{"compound": "a free-standing (100) film of 6 cation layers cut from antipolar orthorhombic (Pbca) Hf0.5Zr0.5O2", "system": "indexed on a 10.0 × 5.2 × 5.1 Å cell, Hf and Zr in alternate planes, with 2 HF taken up on each face per 27 Å² cell", "method": "one-shot HSE06 on r²SCAN+rVV10 orbitals and geometries", "remark": "not checked against measurements; the bare film is only metastable", "energy change from the bare film (per HF taken up, negative if favorable) [eV]": -2.202}
{"compound": "unsupported 8-cation-layer (011) slab cleaved from ferroelectric o-ZrO₂ (Pca21)", "system": "polarization along c, 1 F⁻ adsorbed on the positive surface and 1 H⁺ on the negative surface per 38 Å² cell", "method": "one-shot HSE06 on r²SCAN+rVV10 orbitals and geometries", "remark": "not checked against measurements; the bare film is only metastable", "energy change from the bare film (per pair of charges put on the faces, taking up HF, negative if favorable) [eV]": -3.056}
{"compound": "a free-standing (101) film of 8 cation layers cut from polar orthorhombic (Pca21) HfO2", "system": "polar axis c, with 1 × (O²⁻ added on the positive face and O²⁻ taken off on the negative face) per 36 Å² cell", "method": "PBEsol on r²SCAN+rVV10 geometries", "remark": "not checked against measurements; includes the effect of the field from its faces' net charge; the bare film is only metastable", "energy change from the bare film (per pair of charges put on the faces, negative if favorable) [eV]": -0.559}